Compound	System	Method	Remark	Result
gaseous Mo(OOH)Br3	-	ωB97M-V//ωB97X-D3(BJ)	-	ground-state spin multiplicity 3
gaseous WCl5(thf)⁻	anion of: pentachloro(tetrahydrofuran)tungsten	ωB97M-V//ωB97X-D3(BJ)	-	spin multiplicity of the ground state 3
gaseous CoCp(py)⁻	anion of: (cyclopentadienyl)(pyridine)cobalt	ωB97M-V//ωB97X-D3(BJ)	spin-contaminated	spin multiplicity of the ground state 2
gaseous MnEt(CO)4⁺	cation of: tetracarbonyl(ethyl)manganese	ωB97M-V//ωB97X-D3(BJ)	-	spin multiplicity of the ground state 2
gaseous V(NCO)4⁺	cation of: tetrakis(isocyanato)vanadium	ωB97M-V//ωB97X-D3(BJ)	-	spin multiplicity of the ground state 1
gaseous RuBrF4	-	ωB97M-V//ωB97X-D3(BJ)	-	ground-state spin multiplicity 4
gaseous Mo(NH2NH)CpCl2	-	ωB97M-V//ωB97X-D3(BJ)	-	ground-state spin multiplicity 3